DFT results

[r²SCAN+rVV10] bare W(110), pyrrole adsorbed, 1.13 nm² cell: nearest-neighbor distance from the molecule's C to surface W = 2.19 Å, nearest-neighbor distance from the molecule's N to surface W = 2.21 Å, adsorption-induced strain of the molecule's most stretched C–C bond = 9 %, Bader net charge of the adsorbate = -1.10 e